orthorhombic Hf0.5Zr0.5O2 between TiN(111) electrodes, Zr atom (bonded to 4 O at 2.20 to 2.29 Å and 1 N at 2.27 Å; bonded to the added N; 2.4 Å into the orthorhombic Hf0.5Zr0.5O2 from the electrode's outer plane that the polarization points towards) at interstitial N (1.4 Å outside the electrode's outer plane that the polarization points towards) in a stack
functional: PBEsol ΔSCF on r2SCAN geometries
remark: atoms' shifts narrowly missed their lab check; one small model of the interface; the stack's own moments are left out; a final state screened by an electron from the metal, up to 1 eV under the poorly screened one; the oxide's binding energies are probably too high
difference of the Zr 3d binding energy from that of gaseous ZrF4 (the solid's counted from the Fermi level, and the gas's from the vacuum level): -10.74 eV